Relaxed structures from a DFT study of atomic Cl adsorbed on Al/Rh-terminated RhAl(110) precovered with 6.9 Cl per nm²

They can include metastable forms and reference structures, such as a clean host or a free molecule. Learned potentials proposed many of the starting structures, and made any amorphous part.

A slab (Al32Cl8Rh32), relaxed in rev-vdW-DF2 with the first 32 atoms held:
72
Lattice="10.3569 0 0 -3.4523 9.7646 0 0 0 22.5" pbc="T T F"
Rh 0.863 1.221 6
Al 3.452 1.221 6
Rh 6.042 1.221 6
Al 8.631 1.221 6
Al 0 3.662 6
Rh 2.589 3.662 6
Al 5.178 3.662 6
Rh 7.768 3.662 6
Rh -0.863 6.103 6
Al 1.726 6.103 6
Rh 4.315 6.103 6
Al 6.905 6.103 6
Al -1.726 8.544 6
Rh 0.863 8.544 6
Al 3.452 8.544 6
Rh 6.042 8.544 6
Al 0 0 8.114
Rh 2.589 0 8.114
Al 5.178 0 8.114
Rh 7.768 0 8.114
Rh -0.863 2.441 8.114
Al 1.726 2.441 8.114
Rh 4.315 2.441 8.114
Al 6.905 2.441 8.114
Al -1.726 4.882 8.114
Rh 0.863 4.882 8.114
Al 3.452 4.882 8.114
Rh 6.042 4.882 8.114
Rh -2.589 7.324 8.114
Al 0 7.324 8.114
Rh 2.589 7.324 8.114
Al 5.179 7.324 8.114
Rh 0.844 1.23 10.209
Al 3.451 1.228 10.217
Rh 6.056 1.206 10.209
Al 8.638 1.222 10.217
Rh 2.604 3.647 10.209
Al -0.001 3.669 10.217
Al 5.185 3.663 10.217
Rh 7.749 3.671 10.209
Rh -0.849 6.088 10.209
Al 1.733 6.104 10.217
Rh 4.297 6.112 10.209
Al 6.903 6.11 10.217
Al -1.719 8.545 10.217
Rh 6.056 8.53 10.209
Rh 0.844 8.553 10.209
Al 3.451 8.551 10.217
Rh 7.739 0.057 12.195
Rh -0.8 2.433 12.195
Rh 4.287 2.498 12.195
Rh 0.835 4.939 12.195
Rh 6.104 4.875 12.195
Rh 2.652 7.316 12.195
Rh 7.739 7.38 12.195
Rh -0.8 9.757 12.195
Al 0.015 0.007 12.511
Al 5.18 0.016 12.511
Al 6.919 2.448 12.511
Al 1.727 2.458 12.511
Al -1.725 4.899 12.511
Al 3.467 4.889 12.511
Al 0.015 7.33 12.511
Al 5.18 7.34 12.511
Cl 1.97 1.087 14.386
Cl 5.546 2.22 14.386
Cl 8.875 3.528 14.386
Cl 2.094 4.661 14.386
Cl 5.423 5.969 14.386
Cl -1.359 7.102 14.386
Cl 1.97 8.41 14.386
Cl 5.546 9.543 14.386

A slab (Al32Cl8Rh32), relaxed in rev-vdW-DF2 with the first 32 atoms held:
72
Lattice="10.3569 0 0 -3.4523 9.7646 0 0 0 22.5" pbc="T T F"
Rh 0.863 1.221 6
Al 3.452 1.221 6
Rh 6.042 1.221 6
Al 8.631 1.221 6
Al 0 3.662 6
Rh 2.589 3.662 6
Al 5.178 3.662 6
Rh 7.768 3.662 6
Rh -0.863 6.103 6
Al 1.726 6.103 6
Rh 4.315 6.103 6
Al 6.905 6.103 6
Al -1.726 8.544 6
Rh 0.863 8.544 6
Al 3.452 8.544 6
Rh 6.042 8.544 6
Al 0 0 8.114
Rh 2.589 0 8.114
Al 5.178 0 8.114
Rh 7.768 0 8.114
Rh -0.863 2.441 8.114
Al 1.726 2.441 8.114
Rh 4.315 2.441 8.114
Al 6.905 2.441 8.114
Al -1.726 4.882 8.114
Rh 0.863 4.882 8.114
Al 3.452 4.882 8.114
Rh 6.042 4.882 8.114
Rh -2.589 7.324 8.114
Al 0 7.324 8.114
Rh 2.589 7.324 8.114
Al 5.179 7.324 8.114
Rh 0.876 1.212 10.212
Al 3.452 1.221 10.21
Rh 6.028 1.23 10.211
Al 8.631 1.22 10.21
Al 0 3.662 10.21
Rh 2.576 3.671 10.211
Al 5.178 3.661 10.21
Rh 7.781 3.653 10.211
Rh -0.876 6.112 10.212
Al 1.726 6.102 10.21
Rh 4.328 6.094 10.212
Al 6.904 6.103 10.21
Al -1.726 8.544 10.21
Rh 0.876 8.535 10.212
Al 3.452 8.544 10.21
Rh 6.029 8.553 10.212
Rh 2.522 0.045 12.183
Rh 4.38 2.393 12.184
Rh 9.428 2.486 12.184
Rh 0.927 4.835 12.184
Rh 5.974 4.928 12.183
Rh -2.524 7.275 12.182
Rh 2.521 7.369 12.183
Rh 4.38 9.716 12.183
Al 1.725 2.44 12.569
Al 6.904 2.44 12.559
Al -1.727 4.882 12.573
Al 3.451 4.882 12.569
Al -0.001 7.322 12.578
Al 5.177 7.322 12.566
Al 1.725 9.763 12.567
Al 6.904 9.763 12.572
Cl 6.773 0.654 14.374
Cl 0.086 1.732 14.377
Cl 3.329 3.101 14.377
Cl 6.999 4.177 14.375
Cl -0.116 5.54 14.379
Cl 3.54 6.615 14.375
Cl 6.785 7.985 14.375
Cl 0.075 9.048 14.378

A slab (Al32Cl8Rh32), relaxed in rev-vdW-DF2 with the first 32 atoms held:
72
Lattice="10.3569 0 0 -3.4523 9.7646 0 0 0 22.5" pbc="T T F"
Rh 0.863 1.221 6
Al 3.452 1.221 6
Rh 6.042 1.221 6
Al 8.631 1.221 6
Al 0 3.662 6
Rh 2.589 3.662 6
Al 5.178 3.662 6
Rh 7.768 3.662 6
Rh -0.863 6.103 6
Al 1.726 6.103 6
Rh 4.315 6.103 6
Al 6.905 6.103 6
Al -1.726 8.544 6
Rh 0.863 8.544 6
Al 3.452 8.544 6
Rh 6.042 8.544 6
Al 0 0 8.114
Rh 2.589 0 8.114
Al 5.178 0 8.114
Rh 7.768 0 8.114
Rh -0.863 2.441 8.114
Al 1.726 2.441 8.114
Rh 4.315 2.441 8.114
Al 6.905 2.441 8.114
Al -1.726 4.882 8.114
Rh 0.863 4.882 8.114
Al 3.452 4.882 8.114
Rh 6.042 4.882 8.114
Rh -2.589 7.324 8.114
Al 0 7.324 8.114
Rh 2.589 7.324 8.114
Al 5.179 7.324 8.114
Rh 0.849 1.236 10.209
Al 3.454 1.215 10.217
Rh 6.061 1.213 10.209
Al 8.625 1.22 10.217
Al 0.002 3.656 10.217
Rh 2.609 3.654 10.209
Al 5.173 3.662 10.217
Rh 7.754 3.677 10.209
Rh -0.844 6.095 10.209
Al 1.72 6.103 10.217
Rh 4.301 6.119 10.209
Al 6.907 6.097 10.217
Al -1.732 8.544 10.217
Al 3.454 8.538 10.217
Rh 6.061 8.536 10.209
Rh 0.849 8.559 10.209
Rh 7.705 0.011 12.194
Rh -0.832 2.386 12.194
Rh 4.253 2.451 12.194
Rh 6.072 4.828 12.194
Rh 0.802 4.893 12.195
Rh 2.619 7.269 12.194
Rh 7.706 7.334 12.194
Rh -0.832 9.71 12.195
Al 1.725 2.426 12.513
Al 6.891 2.435 12.513
Al 3.439 4.876 12.514
Al 8.63 4.867 12.514
Al -0.014 7.317 12.514
Al 5.177 7.308 12.514
Al 1.725 9.749 12.512
Al 6.891 9.758 12.513
Cl 1.369 0.238 14.385
Cl 4.945 1.367 14.384
Cl 8.273 2.681 14.384
Cl 1.495 3.809 14.385
Cl 4.822 5.122 14.384
Cl -1.955 6.255 14.385
Cl 1.369 7.559 14.385
Cl 4.947 8.694 14.385

A slab (Al32Cl8Rh32), relaxed in rev-vdW-DF2 with the first 32 atoms held:
72
Lattice="10.3569 0 0 -3.4523 9.7646 0 0 0 22.5" pbc="T T F"
Rh 0.863 1.221 6
Al 3.452 1.221 6
Rh 6.042 1.221 6
Al 8.631 1.221 6
Al 0 3.662 6
Rh 2.589 3.662 6
Al 5.178 3.662 6
Rh 7.768 3.662 6
Rh -0.863 6.103 6
Al 1.726 6.103 6
Rh 4.315 6.103 6
Al 6.905 6.103 6
Al -1.726 8.544 6
Rh 0.863 8.544 6
Al 3.452 8.544 6
Rh 6.042 8.544 6
Al 0 0 8.114
Rh 2.589 0 8.114
Al 5.178 0 8.114
Rh 7.768 0 8.114
Rh -0.863 2.441 8.114
Al 1.726 2.441 8.114
Rh 4.315 2.441 8.114
Al 6.905 2.441 8.114
Al -1.726 4.882 8.114
Rh 0.863 4.882 8.114
Al 3.452 4.882 8.114
Rh 6.042 4.882 8.114
Rh -2.589 7.324 8.114
Al 0 7.324 8.114
Rh 2.589 7.324 8.114
Al 5.179 7.324 8.114
Rh 0.848 1.235 10.209
Al 3.454 1.214 10.218
Rh 6.06 1.212 10.209
Al 8.624 1.219 10.217
Al 0.001 3.655 10.217
Rh 2.608 3.653 10.209
Al 5.171 3.66 10.218
Rh 7.753 3.676 10.209
Rh -0.845 6.094 10.209
Al 1.719 6.102 10.217
Rh 4.301 6.117 10.209
Al 6.906 6.096 10.217
Al -1.733 8.543 10.217
Al 3.453 8.537 10.218
Rh 6.06 8.535 10.209
Rh 0.849 8.559 10.209
Rh 7.704 0.008 12.196
Rh -0.835 2.384 12.196
Rh 4.252 2.449 12.196
Rh 6.07 4.825 12.196
Rh 0.8 4.89 12.196
Rh 2.618 7.266 12.196
Rh 7.704 7.331 12.195
Rh -0.835 9.707 12.196
Al 1.725 2.425 12.511
Al 6.89 2.434 12.511
Al 3.437 4.875 12.511
Al 8.629 4.866 12.511
Al -0.015 7.316 12.511
Al 5.177 7.307 12.511
Al 1.725 9.748 12.511
Al 6.89 9.758 12.511
Cl 1.359 0.221 14.386
Cl 4.934 1.355 14.386
Cl 8.263 2.662 14.386
Cl 1.481 3.796 14.386
Cl 4.811 5.103 14.386
Cl -1.972 6.237 14.386
Cl 1.359 7.544 14.386
Cl 4.933 8.678 14.386
